{"compound": "RuNi₂Al₃", "space_group": "P3̄m1, No. 164", "method": "HSE03", "computed band gap Eg [eV]": 0.00}
{"compound": "ScGaAu₂O₆", "space_group": "P2/m, No. 10", "method": "r2SCAN", "remark": "without LO-TO splitting", "highest optical phonon frequency at Γ [cm⁻¹]": 795}